Simulation summary

We ran r2SCAN on an YZnAsO(0001) slab (R-3m, rhombohedral) and found that its ionization energy is 4.08 eV. When an A-type Pr2O3(0001) slab (P-3m1, trigonal) is calculated with r2SCAN (remark: 4f levels left out), the ionization energy is 5.96 eV. When a Rh(AsF6)F2(001) slab (P-1, triclinic) is calculated with r²SCAN+rVV10, the ionization energy is 8.75 eV. We ran r²SCAN+rVV10 on a RhAsO4(100) slab (I4_1md, tetragonal) and found that its ionization energy is 6.54 eV. When the (100) surface of SrAl2Te4 (I422) is calculated with r²SCAN+rVV10, the ionization energy is 5.83 eV. When a Na2ThP2(0001) slab (P-3m1, trigonal) is calculated with r²SCAN+rVV10, the ionization energy is 2.58 eV. When a KSiHS(101) slab (Pnma, orthorhombic) is calculated with r²SCAN+rVV10, the ionization energy is 3.19 eV. When a Li3LaSb2(0001) slab (P-3m1, trigonal) is calculated with r2SCAN, the ionization energy is 3.40 eV. When the (112) surface of SmCoO3 (Pnma) (no spin) is calculated with r2SCAN (remark: 4f levels left out), the ionization energy is 5.51 eV. When a BaOsO5(01-12) slab (R32, rhombohedral) is calculated with r²SCAN+rVV10, the ionization energy is 7.11 eV. We ran rev-vdW-DF2 on a PbO2(0001) slab (P-3m1, trigonal) and found that its ionization energy is 8.13 eV. When the (10-14) surface of SrZrN2 (R-3m) is calculated with r²SCAN+rVV10, the ionization energy is 3.05 eV.